DFT results

crystal; symmetry; case; method; remark; result
monoclinic HfO2; P21/c; interstitial O, charge +1, spin 1/2, about C1 symmetry, nucleus: O with 3 Hf at 2.05 to 2.13 Å and 1 O at 2.30 Å, 2.3 Å from the atom with the most spin; r2SCAN on HSE06 geometries; in a test radical the isotropic part was over 25% off the all-electron value; "Fermi contact hyperfine coupling a_iso of ¹⁷O -26.7 MHz; A_dip(¹⁷O) (A∥ = A_iso + 2A_dip) -18.7 MHz"
alpha-quartz silicon(IV) oxide; -; phosphorus atom occupying a silicon lattice site adjacent to a nitrogen atom occupying an oxygen lattice site, charge +1, spin 1/2, about C1 symmetry, nucleus: O with 2 Si at 1.60 to 1.62 Å, 2.7 Å from the atom with the most spin; DD-PBE0 on HSE06 geometries; -; "Fermi contact hyperfine coupling a_iso of ¹⁷O -1.47 MHz; A_dip(¹⁷O) (A∥ = A_iso + 2A_dip) -2.06 MHz; ¹⁷O C_Q -5.37 MHz; Voronoi spin population of the atom 0.009 electrons"